Simulation summary

We ran GGA-PBEsol on MgTaRuIr (F4̄3m) and found that its enthalpy of formation is -0.5 eV atom⁻¹.
When MgThI₂Br₄ (C2/m) is calculated with BEEF-vdW, the enthalpy of formation is -1.7 eV atom⁻¹.
We ran GGA-PBEsol on AuAgZn2 (Fm-3m) and found that its enthalpy of formation is -0.2 eV atom⁻¹.
When Ti₃Ru₂Ir (P4/mmm) is calculated with HSE06, the enthalpy of formation is -1.0 eV atom⁻¹.
When CaMg6Y (P-6m2) is calculated with PET-OMat-S (machine-learned potential), the enthalpy of formation is -0.1 eV atom⁻¹.
When Cd3ZnS2Se2 (P3m1) is calculated with PBEsol+D3, the enthalpy of formation is -0.6 eV atom⁻¹.
We ran WC on YRuIn₅ (P4/mmm) and found that its enthalpy of formation is -0.3 eV atom⁻¹.
When Ti₃MoW₂Ge₂Si (Amm2) is calculated with MACE-MPA-0 (machine-learned potential), the enthalpy of formation is -0.5 eV atom⁻¹.
When Sr₂Ga₂Al₂TeS₇ (Cm) is calculated with r²SCAN, the enthalpy of formation is -1.4 eV atom⁻¹.
When Na₃Ca₃P₂Sb (P6̄2m) is calculated with mBEEF, the enthalpy of formation is -0.9 eV atom⁻¹.
When Ga4AlSb5 (R3m) is calculated with GGA-PBEsol, the enthalpy of formation is -0.1 eV atom⁻¹.
We ran GGA-PBEsol on PtAu₂Zn (P4mm) and found that its enthalpy of formation is -0.2 eV atom⁻¹.
We ran GGA-PBEsol on AgBa₂TlI₆ (R3) and found that its enthalpy of formation is -1.4 eV atom⁻¹.
When Sr3Ca3PbS8 (R-3m) is calculated with r2SCAN+rVV10, the enthalpy of formation is -2.1 eV atom⁻¹.
We ran r²SCAN on ordered Hg₀.₇₅Zn₀.₂₅Te (R3m) and found that its enthalpy of formation is -0.3 eV atom⁻¹.
We ran PET-MAD-S 1.6 (machine-learned potential) on CdHg₃SeS₂Te (Cm) and found that its enthalpy of formation is -0.3 eV atom⁻¹.